Computed values

V_O + H near the interface of a-HfO$_2$ on a-SiO$_2$ (depth in a-HfO$_2$ = 5.5 Å, relative to interface 1) was studied in DFT-r2SCAN (remark: one site in one model; a metastable level in HSE06; the passivant doesn't stay bonded at the defect; the same calculation in HSE06 missed its lab check), where its (+3/+2) charge transition level above the VBM of amorphous HfO$_2$ equals 3.18 eV and its (+2/+1) charge transition level above the VBM of amorphous HfO$_2$ equals 1.05 eV.